Al3Cu2NiHfSc2 (space group Amm2), (0 1 0) slab, thickness t = 12.0 Å by r2SCAN → work function 3.6 eV
CrRbSe2 (space group P-3m1), (11-20) slab, thickness t = 7.6 Å by mBEEF → ionization potential 3.7 eV
SnVHf2Se8 (space group P2/m), nanosheet, 1-layer-thick film by r²SCAN+D3(BJ) (remark: not the ground state) → mean distance to the nearest neighbour 2.598 Å, height between the outermost atoms 3.237 Å, lattice constant a 6.384 Å, lattice constant b 7.480 Å
Cu2Sn3, (0001) film, about 8 Å thick, with Ag for the outermost Cu by HSE06 → theoretical band gap 0.0 eV